Computed values

hafnium niobium oxide (Hf₃NbO₈) (Cmmm), under uniaxial strain of +2% in the [001] direction, other dimensions fixed
functional: hybrid DFT (HSE06)
remark: doubtful: a missing or small moment may come from starting with too little spin, or none
calculated band gap: 0.00 eV

Ga₄SeSi₂Te (I4̄)
functional: hybrid DFT (HSE06)
calculated smallest direct gap: 1.429 eV

Fe3Co3PdNi5 (Pmm2), at 12 GPa
functional: DFT (PBEsol)
mean density of states in a window of roughly ±0.4 eV centred on EF: 0.839 states/eV per atom
spin polarization ratio near the Fermi energy: -41.81 %
max. atomic spin moment ms: 2.741 Bohr magnetons

Au₃Ga₄Mg₂Sr₂Zn (Cm)
functional: DFT (r2SCAN)
cell volume per atom: 21.2 Å³/atom

Cd₂Hg₂SeTe₃ (Cm)
functional: DFT (r2SCAN)
cell volume per atom: 33.9 Å³/atom

Cu2ZnGaTe4 (I-4)
functional: hybrid DFT (HSE06)
cell volume per atom: 27.3 Å³/atom

lanthanum tin nitride (La₃SnN₂) (I4/mmm)
functional: DFT (r2SCAN)
unit-cell parameter a: 4.891 angstrom
c-axis length: 12.35 angstrom
theoretical density: 6.333 g/cm^3
average nearest-neighbour interatomic distance: 2.628 angstrom

Zr2CoNi (Amm2)
functional: LAK
mean density of states in a window of roughly ±0.2 eV centred on EF: 0.829 states/eV per atom
⟨vF⟩: 2.910 10⁵ m/s

MnRh2Cd4 (P4/mmm), on the lattice of MnRh2Ga4
functional: DFT (PBEsol)
bulk modulus: 305 GPa

VTaNbN3 (P3m1), at 3 GPa
functional: DFT (PBEsol)
mean density of states in a window of roughly ±0.2 eV centred on EF: 0.586 states/eV per atom

La₃LuRu₄Sn₂ intermetallic (Amm2), constrained to the La₃LuNi₄Sn₂ lattice
functional: DFT (PBEsol)
mean density of states in a window of roughly ±0.2 eV centred on EF: 0.903 states/eV per atom

Nb₂Os₃Co intermetallic (R3̄m)
functional: MACE-MPA-0 (machine-learned potential)
remark: without LO-TO splitting
highest optical phonon frequency at Γ: 255 cm-1

AuSi4As2 (C2/m)
functional: DFT (PBEsol)
cell volume per atom: 18.8 Å³/atom

Pt₂S₂SeTe (P2₁/m), under 2 GPa
functional: rSCAN
mean density of states in a window of roughly ±0.4 eV centred on EF: 0.245 states/eV per atom

Ti₈CuPdZn₂ intermetallic (I4/mmm)
functional: DFT (PBEsol)
mean density of states in a window of roughly ±0.4 eV centred on EF: 0.805 states/eV per atom
Hill-averaged shear modulus GH: 53.75 GPa
Hill-averaged Young's modulus: 142.2 GPa
c11: 190.3 GPa
c12: 87.78 GPa
c13: 123.1 GPa

Ti3Ru2Al (P4/mmm)
functional: PET-OMat-S (machine-learned potential)
minimum optical phonon frequency ω_min at the Γ point (imaginary modes negative): 116.4 cm-1